DFT results

According to PBE0, ordered W₀.₅Mo₀.₅O₃ (P4mm) has a calculated largest gap near EF of 1.850 eV and a calculated occupied-unoccupied gap of 1.850 eV.

According to MACE-MPA-0 (machine-learned potential), a (100) slab of palladium nickel silicide (PdNiSi₂) (Pmn2₁) (8.5 Å thick layer) has a surface energy γ of 1.54 J/m2.

At the PBE+rVV10L level, a substitutional Si impurity at the Sb site (Si_Sb) in CdSbS₂Br (C2/m) (doped with 16.7% silicon) shows a calculated largest gap near EF of 0.334 eV and a calculated occupied-unoccupied gap of 0.166 eV.

At the DFT (PBE) level, HfSiN2O (Cm) shows a ρ of 5.721 g/cm^3, an average nearest-neighbor distance of 1.789 Å, a unit cell dimension a of 5.535 Å, a lattice parameter b of 9.901 Å, a c-axis lattice parameter of 5.385 Å and a β angle of the conventional unit cell of 99.65 degrees.

According to PBE0@PBE, the alpha-quartz germania(0001) surface (P3₂21) (9.5 Å thick layer) has a calculated lowest direct bandgap of 6.005 eV. Experimentally, bulk GeO2 (hexagonal, quartz type, P3121) has a band gap of 6.6 eV.

At the PBE0 level, a substitutional Cl impurity at the Se site (Cl_Se) (site 1 of 2) in tungsten sulfoselenide (P6̄m2) (doped with 25% chlorine) shows a calculated occupied-unoccupied gap of 0.000 eV.

At the DFT (PBE) level, the intermetallic Ir₃Rh(100) surface (I4/mmm) (3.8 Å thick layer) shows a vacuum work function of 5.54 eV.

At the PET-MAD-S 1.6 (machine-learned potential) level, a neutral Na vacancy in Na2CdSn (P63/mmc) (32-atom cell, from the pure elements) shows an E_form of 0.78 eV.

At the DFT-LDA level, neutral interstitial Pb (Pbᵢ) in matlockite (PbFCl) (pure-element reservoirs, 24-atom supercell) (remark: doubtful: it includes the strain energy of another functional's geometry) shows an E_form of 2.92 eV.

According to DFT (PBEsol), a substitutional S impurity at the N site (S_N) (next to 1 Ga and 3 In) in ordered In₀.₅Ga₀.₅N (P3m1) (biaxially strained by +1% in the ordered crystal's own (0001) plane, 1 out of 18) has a unit cell dimension a of 3.388 Å, a c-axis lattice parameter of 5.576 Å, a mean distance between the dopant and its 4 nearest neighbours of 2.383 Å and a relative change in mean atomic volume of 2.194 %.

According to WC, a neutral Sc-on-Al antisite in ScAlO3 (R32) (40-atom cell, from the pure elements) (remark: doubtful: it includes the strain energy of another functional's geometry) has an E_form of -1.55 eV.

According to DFT (PBEsol), Sn₃Si₃CGe₅ (P3m1) has a DOS within ~0.4 eV of EF of 0.124 states/eV per atom.

According to PBE+D3(BJ), a neutral S vacancy (V_S) (site 2 of 3) in ordered Sb₂S₁.₅Te₁.₅ (Cm) (simulation box of 30 atoms) has a calculated occupied-unoccupied gap of 0.095 eV.

At the RPBE level, the Ge₂SiC(112̄0) surface (P3m1) (3.6 Å thick layer) shows an ionization energy of 4.33 eV.

According to DFT (PBEsol), Na3Cl2Br (I4/mmm) has a formation energy per atom of -1.77 eV per atom.

At the DFT (PBEsol) level, the (100) surface of ZrTiSi2 (Pmn21) (5.6 Å film) shows a vacuum work function of 3.94 eV.